According to r²SCAN ΔSCF on r²SCAN+rVV10 geometries, a surface Zr atom (bonded to 6 O, and to N of the adsorbate; 1.0 Å below the adsorbate-free surface's top heavy atom) beside the adsorbed product of the step O-H* + Zr(NEtMe)4 → O-Zr(NEtMe)3* + HNEtMe on hydroxylated (001) surface of monoclinic ZrO2 with 7.5 bridging OH groups per nm² (at a coverage of 0.93/nm²) (remark: its lab check passed, but had no case like this; its calibration, in a metal, may not carry over; the product may have lower forms; less sure for a transition metal in a compound) has an E_B(Zr 3d5/2) (adsorbate-free surface E_vac = 0, calibrated to one experimental line) of 186.55 eV.